Computed values

Task: estimate the HSE06-D3(BJ)//r2SCAN+rVV10 result for the reaction O-H* + Ru(tmm)(CO)3 → O-Ru(CO)3(tmm·H)* (Ru(tmm)(CO)3 = tricarbonyl(trimethylenemethane)ruthenium) on aminated monoclinic HfO2(001), with 3.8 bridging NH2 and 3.8 bridging OH per nm² (1.06 nm² cell) (remark: not checked against measurements; the slab has a lower form).
Answer: reaction energy from the separated reactants to the adsorbed products -0.68 eV

Q: What does optB88-vdW//r2SCAN+rVV10 give for the reaction HfCp(NMe2)3 → Hf(C5H5)(NMe2)2* + NMe2* (HfCp(NMe2)3 = (cyclopentadienyl)tris(dimethylamido)hafnium) on pristine Ir(111) (1.02 nm² cell) (remark: not checked against measurements; the path is probably at a poor site)?
A: The annealed-surface reaction energy, separated reactants to adsorbed products is -2.81 eV.

Task: estimate the r2SCAN+rVV10 result for the reaction Al(iBu)3 → C12H26Al* + H* (by C-H scission; Al(iBu)3 = triisobutylaluminium) at a full inhibitor layer of aniline (bound by aniline → C6H6N* + ½ H2; 5.4 per nm²) on pristine Cu(111) (1.48 nm² cell) (remark: not checked against measurements; a surface atom is drawn up, over an unknown barrier; other bonds change too).
Answer: reaction energy from the separated reactants to the adsorbed products 1.04 eV

Q: What does optB88-vdW//r2SCAN+rVV10 give for the reaction MoCl5 → MoCl4* + Cl* at a full inhibitor layer of aniline (bound by aniline → C6H6N* + ½ H2; 3.9 per nm²), less one molecule per cell, on (110)-oriented Mo with a (2×1) superstructure of O in threefold hollows (one O per two surface Mo atoms) (1.82 nm² cell) (remark: not checked against measurements)?
A: The reaction energy from the separated reactants to the adsorbed products is -1.69 eV.

Q: What does rev-vdW-DF2//r2SCAN+rVV10 give for the reaction GaCl3 → GaCl2* + Cl* at a full inhibitor layer of aniline (bound by aniline + OH* → C6H6N* + H2O; 4.5 per nm²) on amorphous Al2O3 with 7.2 OH per 100 Å² of surface (1.11 nm² cell) (remark: not checked against measurements; in the adsorbed product the ligand only bridges to the surface; one patch of a glass that a learned potential made; the slab has a lower form)?
A: The reaction energy from the separated reactants to the adsorbed products is 0.23 eV.

Task: estimate the ωB97M-V//r2SCAN+rVV10 result for the reaction Cl* + Si3H8 → H* + SiH(SiH3)2Cl on Si0.5Ge0.5(100)-(2×1), with one Cl on each dimer atom (1.22 nm² cell) (remark: not checked against measurements; one random arrangement of the alloy).
Answer: reaction energy from the separated reactants to the adsorbed products -0.70 eV, ΔE_rxn (separated reactants → separated products) -0.24 eV and desorption energy E_des of the gas-phase product 0.46 eV

Task: estimate the r2SCAN+rVV10 result for the reaction [C5H8N]* + Hf(NMe2)4 → NMe2* + [C5H8N]Hf(NMe2)3* (Hf(NMe2)4 = tetrakis(dimethylamido)hafnium) at a full inhibitor layer of pentanenitrile (bound by BuCN → C5H8N* + ½ H2; 2.7 per nm²) on pristine W(110) (1.48 nm² cell) (remark: not checked against measurements).
Answer: reaction energy from the separated reactants to the adsorbed products 0.10 eV

Task: estimate the optB88-vdW//r2SCAN+rVV10 result for the reaction Mo(CO)6 → Mo(CO)5* + CO on H-passivated Ge(100)-2×1 with each dimer atom bonded to one H (1.28 nm² cell) (remark: not checked against measurements).
Answer: reaction energy from the separated reactants to the adsorbed products 0.33 eV, ΔE_rxn (separated reactants → separated products) 0.41 eV and desorption energy E_des of the gas-phase product 0.08 eV

Task: estimate the ωB97M-V//r2SCAN+rVV10 result for the reaction C5H13O2Si* + H* → C3H8 + C2H6O2Si* at a full inhibitor layer of trimethoxy(propyl)silane (bound by Si(nPr)(OMe)3 + H* → SiC5H13O2* + CH4O; 2.0 per nm²) on amorphous WO3 with 4.1 OH per nm² (a model of tungsten's native oxide) (1.46 nm² cell) (remark: r2SCAN+rVV10 missed its lab check on layers' densities and losses; one patch of a glass that a learned potential made).
Answer: energy change of reaction, with the products still adsorbed 1.81 eV

Task: estimate the optB88-vdW//r2SCAN+rVV10 result for the reaction [C4H9S]* + MoO2Cl2 → Cl* + [C4H9S]MoO2Cl at a full inhibitor layer of butanethiol (bound by BuSH → C4H9S* + ½ H2; 6.5 per nm²) on bare NiAl(110) (0.92 nm² cell) (remark: not checked against measurements).
Answer: ΔE_rxn (separated reactants → separated products) 0.37 eV

Q: What does ωB97M-V//r2SCAN+rVV10 give for the reaction Ru(tmm)(CO)3 → Ru(tmm)(CO)2* + CO (Ru(tmm)(CO)3 = tricarbonyl(trimethylenemethane)ruthenium) at a full inhibitor layer of phenol (bound by phenol → C6H5O* + H*; 1.7 per nm²), less one molecule per cell, on non-crystalline Si3N4 with 4.3 surface NH2 and 4.3 surface NH per square nanometer (1.16 nm² cell) (remark: not checked against measurements; its edge-sharing tetrahedra may be unusually reactive; one patch of a glass that a learned potential made; the slab has a lower form)?
A: The reaction energy from the separated reactants to the adsorbed products is -0.17 eV and the ΔE_rxn (separated reactants → separated products) is 0.09 eV.

Q: What does optB88-vdW//r2SCAN+rVV10 give for the reaction Ru(tmm)(CO)3 → Ru(tmm)(CO)2* + CO* (Ru(tmm)(CO)3 = tricarbonyl(trimethylenemethane)ruthenium) at a full inhibitor layer of 1-octanethiol (bound by OctSH → C8H17S* + ½ H2; 5.7 per nm²), less one molecule per cell, on pristine Ru(0001) (1.57 nm² cell) (remark: not checked against measurements; the inhibitors move aside, over an unknown barrier; the reference layer relaxed to a lower form)?
A: The reaction energy from the separated reactants to the adsorbed products is -0.85 eV.

Q: What does HSE06-D3(BJ)//r2SCAN+rVV10 give for the reaction O-[C5H13O2Si]* + MoCl5 → O-MoCl4* + [C5H13O2Si]Cl at a full inhibitor layer of trimethoxy(propyl)silane (bound by Si(nPr)(OMe)3 + H* → SiC5H13O2* + CH4O; 1.6 per nm²) on amorphous Ta2O5 with 4.7 OH per 100 Å² of surface (1.27 nm² cell) (remark: not checked against measurements; one patch of a glass that a learned potential made; the slab has a lower form)?
A: The reaction energy from the separated reactants to the adsorbed products is -1.05 eV and the ΔE_rxn (separated reactants → separated products) is -0.43 eV.

Task: estimate the rev-vdW-DF2//r2SCAN+rVV10 result for the reaction Hf(NMe2)4 → Hf(NMe2)3* + NMe2* (Hf(NMe2)4 = tetrakis(dimethylamido)hafnium) at a full inhibitor layer of butylphosphonic acid (bound by BuPO3H2 + OH* → PC4H10O3* + H2O; 3.4 per nm²), less one molecule per cell, on amorphous MoO3 surface bearing 4.1 OH groups per square nanometer, a model of the native oxide on Mo metal (1.46 nm² cell) (remark: not checked against measurements; a structure isn't fully relaxed; one patch of a glass that a learned potential made; other bonds change too; the reference layer relaxed to a lower form).
Answer: reaction energy from the separated reactants to the adsorbed products -1.93 eV

Task: estimate the rev-vdW-DF2//r2SCAN+rVV10 result for the reaction O-H* + Hf(MeCp)2Me(OMe) → O-Hf(MeCp)2(OMe)* + CH4 (Hf(MeCp)2Me(OMe) = methoxo(methyl)bis(methylcyclopentadienyl)hafnium) on amorphous InGaZnO4 with 6.9 OH per 100 Å² of surface (1.16 nm² cell) (remark: not checked against measurements; one patch of a glass that a learned potential made; the slab has a lower form).
Answer: reaction energy from the separated reactants to the adsorbed products -2.25 eV, ΔE_rxn (separated reactants → separated products) -2.22 eV and desorption energy E_des of the gas-phase product 0.02 eV

Q: What does RPBE//r2SCAN+rVV10 give for the reaction HfCp2Cl2 → Hf(C5H5)Cl2* + C5H5* (HfCp2Cl2 = dichlorobis(cyclopentadienyl)hafnium) on clean c-TaN(100), distorted (1.54 nm² cell) (remark: not checked against measurements; a structure isn't fully relaxed; its electronic state is in doubt; the ideal slab's distortion is peculiar to this cell)?
A: The annealed-surface reaction energy, separated reactants to adsorbed products is -0.17 eV.

Q: What does optB88-vdW//r2SCAN+rVV10 give for the reaction O-H* + Ru(acac)3 → O-Ru(acac)2* + Hacac (Ru(acac)3 = tris(acetylacetonato)ruthenium) on native-oxide model for ruthenium consisting of a disordered RuO2 layer on Ru(0001) with 3.8 OH per square nanometre (1.57 nm² cell) (remark: not checked against measurements; its electronic state is in doubt; one patch of a glass that a learned potential made)?
A: The reaction energy from the separated reactants to the adsorbed products is -1.63 eV, the ΔE_rxn (separated reactants → separated products) is -0.16 eV, the reaction energy between isolated reactants and isolated products, surface annealed is -1.21 eV and the desorption energy E_des of the gas-phase product is 1.47 eV.

Task: estimate the optB88-vdW//r2SCAN+rVV10 result for the reaction O-H* + MoO2Cl2 → O-MoO2Cl* + HCl on rutile SnO2(110) with 4.7 nm⁻² terminal OH and 4.7 nm⁻² bridging OH (1.29 nm² cell) (remark: not checked against measurements; sensitive to the slab's thickness).
Answer: reaction energy from the separated reactants to the adsorbed products -0.49 eV, ΔE_rxn (separated reactants → separated products) -0.24 eV and desorption energy E_des of the gas-phase product 0.25 eV

Task: estimate the rev-vdW-DF2//r2SCAN+rVV10 result for the reaction C5H14NSi* → CH3* + C4H11NSi* at a full inhibitor layer of (dimethylamino)trimethylsilane (bound by SiMe3(NMe2) → SiC5H14N* + H*; 2.7 per nm²) on CoSi2(111) terminating in a Si-Co-Si sandwich layer, without adsorbates (1.10 nm² cell) (remark: r2SCAN+rVV10 missed its lab check on layers' densities and losses; the products may lie far above their lowest places).
Answer: energy change of reaction, with the products still adsorbed 0.39 eV

Q: What does r2SCAN+rVV10 give for the reaction C6H11O* + H2O → C6H12O + OH* at a full inhibitor layer of 3-hexyne (bound by hexyne + H* → C6H11*; 2.8 per nm²) on wurtzite-type CoO(0001) surface with a bridging OH coverage of 5.7 nm⁻² (model of the native oxide of Co) (1.40 nm² cell) (remark: this method missed its lab check on layers' densities and losses)?
A: The reaction energy from the separated reactants to the adsorbed products is 0.01 eV, the ΔE_rxn (separated reactants → separated products) is 0.69 eV and the desorption energy E_des of the gas-phase product is 0.67 eV.

Task: estimate the rev-vdW-DF2//r2SCAN+rVV10 result for the reaction Mo(cht)(CO)3 → Mo(cht)(CO)2* + CO (Mo(cht)(CO)3 = tricarbonyl(cycloheptatriene)molybdenum) on hydroxylated monoclinic ZrO2(-111), with 4.5 bridging OH per nm² (1.33 nm² cell) (remark: not checked against measurements).
Answer: reaction energy from the separated reactants to the adsorbed products 0.04 eV, ΔE_rxn (separated reactants → separated products) 0.24 eV and desorption energy E_des of the gas-phase product 0.20 eV

Q: What does r2SCAN+rVV10 give for the reaction C6H18NSi2* → CH3* + C5H15NSi2* at a full inhibitor layer of hexamethyldisilazane (bound by SiMe3(NHSiMe3) → Si2C6H18N* + ½ H2; 1.7 per nm²) on bare TiN(100) (1.78 nm² cell) (remark: this method missed its lab check on layers' densities and losses; the products may lie far above their lowest places)?
A: The energy change of reaction, with the products still adsorbed is 0.81 eV.

Q: What does optB88-vdW//r2SCAN+rVV10 give for the reaction MoO2Cl2 → MoOCl2* + O* at a full inhibitor layer of butylphosphonic acid (bound by BuPO3H2 → PC4H10O3* + ½ H2; 5.4 per nm²) on pristine Co(0001) (1.47 nm² cell) (remark: not checked against measurements; the inhibitors move aside, over an unknown barrier)?
A: The reaction energy from the separated reactants to the adsorbed products is 1.72 eV.

Q: What does rev-vdW-DF2//r2SCAN+rVV10 give for the reaction Ru(EtCp)2 → Ru(EtCp)* + EtCp* (Ru(EtCp)2 = bis(ethylcyclopentadienyl)ruthenium) at a full inhibitor layer of aniline (bound by aniline → C6H6N* + ½ H2; 3.0 per nm²) on pristine Rh(111) (0.99 nm² cell) (remark: not checked against measurements; a product has no bond to the surface, and might desorb; its electronic state is in doubt; r2SCAN+rVV10's magnetism here may be an artefact; the inhibitors move aside, over an unknown barrier)?
A: The reaction energy from the separated reactants to the adsorbed products is 1.66 eV.

Task: estimate the optB88-vdW//r2SCAN+rVV10 result for the reaction MoCl3(μ-O)* + H2 → MoHCl2(μ-O)* + HCl on Si(100)-(2×1), with one H on each dimer atom, carrying the product of MoOCl4 → MoOCl3* + Cl* (opening one of the surface's Si-Si bonds) (1.18 nm² cell) (remark: not checked against measurements; the precursor's own reaction is doubtful).
Answer: ΔE_rxn (separated reactants → separated products) 1.00 eV

Q: What does rev-vdW-DF2//r2SCAN+rVV10 give for the reaction Ru(tmm)(CO)3 → C7H5O3Ru* + H* (by C-H scission; Ru(tmm)(CO)3 = tricarbonyl(trimethylenemethane)ruthenium) on clean TiC(100) (1.21 nm² cell) (remark: not checked against measurements)?
A: The annealed-surface reaction energy, separated reactants to adsorbed products is -0.15 eV.

Q: What does r2SCAN+rVV10 give for the reaction Ru(chd)(C6H5)* + H2 → Ru(C6H5)(H2)* + chd (with the co-reactant's H-H bond parted) on Cu2O(100) with 5.6 bridging OH per nm² (a model of copper's native oxide), carrying the product of Ru(C6H6)(chd) → C12H13Ru* + H* (by C-H scission, and then H2O leaves to the gas, taking the surface's OH with it) (1.43 nm² cell) (remark: not checked against measurements; the precursor's own reaction is doubtful)?
A: The reaction energy from the separated reactants to the adsorbed products is 0.46 eV, the ΔE_rxn (separated reactants → separated products) is 1.22 eV and the desorption energy E_des of the gas-phase product is 0.76 eV.

Q: What does rev-vdW-DF2//r2SCAN+rVV10 give for the reaction Mo(PhEt)2 → Mo(PhEt)* + PhEt (Mo(PhEt)2 = bis(ethylbenzene)molybdenum) on 4H-SiC(0001):H (one Si–H bond per topmost Si) (0.98 nm² cell) (remark: not checked against measurements; a structure isn't fully relaxed; on the hexagonally stacked one of this polytype's two terraces; the gaseous product is hardly bound there)?
A: The reaction energy from the separated reactants to the adsorbed products is 1.17 eV.

Q: What does HSE06-D3(BJ)//r2SCAN+rVV10 give for the reaction CoCp(CO)2 → Co(C5H5)(CO)* + CO (CoCp(CO)2 = dicarbonyl(cyclopentadienyl)cobalt) at a full inhibitor layer of acetic acid (bound by AcOH + OH* → C2H3O2* + H2O; 3.4 per nm²) on amorphous SiO2 with 4.1 OH per 100 Å² of surface (1.45 nm² cell) (remark: not checked against measurements; one patch of a glass that a learned potential made; the slab has a lower form)?
A: The reaction energy from the separated reactants to the adsorbed products is 1.48 eV and the ΔE_rxn (separated reactants → separated products) is 1.64 eV.

Q: What does r2SCAN+rVV10 give for the reaction Ru(dmbd)(CO)3 → Ru(dmbd)(CO)2* + CO* (Ru(dmbd)(CO)3 = tricarbonyl(2,3-dimethylbutadiene)ruthenium) on bare W-terminated WC(0001) (0.88 nm² cell) (remark: not checked against measurements; other bonds change too)?
A: The annealed-surface reaction energy, separated reactants to adsorbed products is -5.33 eV.